First-principles data

transition-state theory on rev-vdW-DF2//r²SCAN+rVV10 predicts that the reaction TiCl4 → TiCl3* + Cl* at a full inhibitor layer of bis(dimethylamino)dimethylsilane (bound by SiMe2(NMe2)2 → SiC6H17N2* + ½ H2; 1.9 per nm²) on bare Ru(0001) surface (1.57 nm² cell, gas at 10 Pa) (remark: not checked against measurements; from a constrained structure, not a true saddle; the adsorbed precursor is ionized, so this holds only at about one per cell; the inhibitors move aside, over an unknown barrier; the rate leaves out the wait in a deeper state, so may be far too fast; the top may be a constrained point on the way into the layer; with estimated vibrations) has a log10(k/s⁻¹) from the adsorbed state at 250 °C of 8.6.
transition-state theory on optB88-vdW//r²SCAN+rVV10 predicts that the reaction [C4H9S]* + MoCl5 → Cl* + [C4H9S]MoCl4 at a full inhibitor layer of butanethiol (bound by BuSH → C4H9S* + ½ H2; 6.1 per nm²), less one molecule per cell, on bare Cu(111) surface (1.48 nm² cell, gas at 10 Pa) (remark: not checked against measurements; each molecule is taken to wait as the bound ion; from a constrained structure, not a true saddle; the adsorbed precursor is ionized, so this holds only at about one per cell; the top may be a constrained point on the way into the layer; with estimated vibrations) has a log10(k/s⁻¹) from the adsorbed state at 400 °C of 7.4.
transition-state theory on ωB97M-V//r²SCAN+rVV10 predicts that the reaction O-H* + MoO2Cl2 → O-MoO2Cl* + HCl at a full inhibitor layer of octylphosphonic acid (bound by OctPO3H2 → OctPO3H2*; 4.5 per nm²), less one molecule per cell, on amorphous Al2O3 film surface with an areal OH density of 7.2/nm² (1.11 nm² cell, gas at 10 Pa) (remark: not checked against measurements; from a constrained structure, not a true saddle; one patch of a glass that a learned potential made; the reference layer relaxed to a lower form; the slab has a lower form; the top may be a constrained point on the way into the layer; with estimated vibrations) has a log10(k/s⁻¹) from the adsorbed state at 400 °C of 4.1.
transition-state theory on rev-vdW-DF2//r²SCAN+rVV10 predicts that the reaction O-[C3H9Si]* + HfI4 → O-HfI3* + [C3H9Si]I at a full inhibitor layer of (dimethylamino)trimethylsilane (bound by SiMe3(NMe2) + H* → SiC3H9* + C2H7N; 2.5 per nm²) on amorphous HfO2 film surface with an areal OH density of 6.7/nm² (1.19 nm² cell, gas at 10 Pa) (remark: not checked against measurements; one patch of a glass that a learned potential made; with estimated vibrations) has a log10(k/s⁻¹) from the adsorbed state at 250 °C of -5.2.
transition-state theory on rev-vdW-DF2//r²SCAN+rVV10 predicts that the reaction WCl5 → WCl4* + Cl* at a full inhibitor layer of butanethiol (bound by BuSH → C4H9S* + ½ H2; 6.1 per nm²) on bare W(110) surface (1.48 nm² cell, gas at 10 Pa) (remark: not checked against measurements; from a constrained structure, not a true saddle; the adsorbed precursor is ionized, so this holds only at about one per cell; the inhibitors move aside, over an unknown barrier; the top may be a constrained point on the way into the layer; with estimated vibrations) has a log10(k/s⁻¹) from the adsorbed state at 400 °C of -14.6.
transition-state theory on optB88-vdW//r²SCAN+rVV10 gives the reaction O-[C3H9Si]* + TiI4 → O-TiI3* + [C3H9Si]I at a full inhibitor layer of (dimethylamino)trimethylsilane (bound by SiMe3(NMe2) + H* → SiC3H9* + C2H7N; 0.7 per nm²) on methyl-functionalized amorphous SiO2 (model of SiOCH) with 2.8 Si-CH3/nm² and 1.4 OH/nm² (1.45 nm² cell, gas at 10 Pa) (remark: not checked against measurements; one patch of a glass that a learned potential made; the slab may have a lower form; with estimated vibrations) a log10(k/s⁻¹) from the adsorbed state at 400 °C of -2.8.
transition-state theory on rev-vdW-DF2//r²SCAN+rVV10 predicts that the reaction MoCl5 → MoCl4* + Cl* at a full inhibitor layer of FC6H4NH2 (bound by FC6H4NH2 → C6H5NF* + ½ H2; 2.6 per nm²), less one molecule per cell, on bare Mo(110) surface (1.54 nm² cell, gas at 10 Pa) (remark: not checked against measurements; its electronic state is in doubt; with estimated vibrations) has a log10(k/s⁻¹) from the adsorbed state at 400 °C of 10.2.
transition-state theory on optB88-vdW//r²SCAN+rVV10 predicts that the reaction MoO2Cl2 → MoO2Cl* + Cl* at a full inhibitor layer of methanesulfonic acid (bound by MeSO3H → CH3SO3* + ½ H2; 5.6 per nm²) on bare TiN(100) (1.78 nm² cell, gas at 10 Pa) (remark: not checked against measurements; from a constrained structure, not a true saddle; its electronic state is in doubt; with estimated vibrations) has a log10(k/s⁻¹) from the adsorbed state at 400 °C of -26.7.
transition-state theory on rev-vdW-DF2//r²SCAN+rVV10 predicts that the reaction O-H* + Ru(EtCp)(NC4H4) → O-Ru(NC4H4)* + EtCpH (Ru(EtCp)(NC4H4) = (ethylcyclopentadienyl)(pyrrolyl)ruthenium) on hydroxylated m-ZrO2(-111), bridging OH coverage 4.5 nm⁻² (1.33 nm² cell, gas at 10 Pa) (remark: this method missed its lab check on sticking probabilities; a higher saddle may lie on the way) has a log10(k/s⁻¹) from the adsorbed state at 250 °C of -3.9.
transition-state theory on ωB97M-V//r²SCAN+rVV10 gives the reaction O-H* + HfCl4 → O-HfCl3* + HCl at a full inhibitor layer of aniline (bound by aniline + OH* → C6H6N* + H2O; 3.3 per nm²) on hexagonal-phase La2O3(0001) hydroxylated to 10.0 OH groups/nm² (1.20 nm² cell, gas at 10 Pa) (remark: not checked against measurements; from a constrained structure, not a true saddle; the slab has a lower form; the surface has many forms, and lower ones may exist; with estimated vibrations) a log10(k/s⁻¹) from the adsorbed state at 250 °C of 0.3.
transition-state theory on r²SCAN+rVV10 gives the reaction Hf(NMe2)4 → C8H23HfN4* + H* (by C-H scission; Hf(NMe2)4 = tetrakis(dimethylamido)hafnium) at a full inhibitor layer of butanethiol (bound by BuSH + OH* → C4H9S* + H2O; 3.8 per nm²) on disordered RuO2/Ru(0001) with 3.8 OH nm⁻², a stand-in for ruthenium's native oxide (1.57 nm² cell, gas at 10 Pa) (remark: not checked against measurements; an unconfirmed saddle; its electronic state is in doubt; one patch of a glass that a learned potential made; with estimated vibrations) a log10(k/s⁻¹) from the adsorbed state at 250 °C of -3.7.
transition-state theory on optB88-vdW//r²SCAN+rVV10 predicts that the reaction Ru(chd)(CO)3 → C9H7O3Ru* + H* (by C-H scission; Ru(chd)(CO)3 = tricarbonyl(1,3-cyclohexadiene)ruthenium) on native oxide of tungsten, modeled as amorphous WO3 with 4.1 OH per nm² (1.46 nm² cell, gas at 10 Pa) (remark: r2SCAN+rVV10 missed its lab check on sticking probabilities; a higher saddle may lie on the way; an unconfirmed saddle; an upper limit; one patch of a glass that a learned potential made; with estimated vibrations) has a log10(k/s⁻¹) from the adsorbed state at 250 °C of -8.1.
transition-state theory on optB88-vdW//r²SCAN+rVV10 predicts that the reaction Si-H* + MoO2Cl2 → Si-(MoO2Cl2·H)* on Si(100)-(2×1), with one NH2 and one H on each dimer, and every NH2 on the same side of the row (1.18 nm² cell, gas at 10 Pa) (remark: r2SCAN+rVV10 missed its lab check on sticking probabilities; an approximate top, which may be no true saddle) has a log10(k/s⁻¹) from the adsorbed state at 250 °C of 4.8.
transition-state theory on optB88-vdW//r²SCAN+rVV10 predicts that the reaction O-H* + Ru(tmm)(CO)3 → O-Ru(CO)3(tmm·H)* (Ru(tmm)(CO)3 = tricarbonyl(trimethylenemethane)ruthenium) at a full inhibitor layer of aniline (bound by aniline + OH* → C6H6N* + H2O; 3.6 per nm²) on wurtzite CoO(0001) with 5.7 bridging OH per nm² (a model of native cobalt oxide) (1.40 nm² cell, gas at 10 Pa) (remark: not checked against measurements; an upper limit; from a constrained structure, not a true saddle; the true top may be higher; this method nearly closes the oxide's gap; with estimated vibrations) has a log10(k/s⁻¹) from the adsorbed state at 250 °C of -13.6.